Si2Cl6 on a (2×1)-O overlayer at threefold hollows on Mo(110), θ_O = 1/2 ML, undissociated, 0.89 molecules/nm²
functional: r²SCAN+rVV10
remark: at best metastable, as a reacted form is lower in r2SCAN+rVV10
deformation energy of the surface: 0.01 eV
deformation energy of the adsorbate: 0.10 eV
interaction energy of the deformed adsorbate and surface: -0.91 eV
nonlocal dispersion term of the adsorption energy: -0.66 eV

first transition state for Si-O bond breaking in aqueous etching of SiO2 (cluster model Si(OSiH3)2(OH)-OSiH3, H2O attack assisted by H2SO4), 3 further explicit waters, etchant at 1 mol/L, its parts already together, associative path; at this point: Si-O forms
functional: B3LYP-D4/C-PCM
Si-O distance (bond to the leaving group): 1.709 Å
magnitude of the imaginary frequency: 99 cm-1
Si-O distance (forming bond): 2.265 Å
angle between the forming bond and the bond to the leaving group: 179 degrees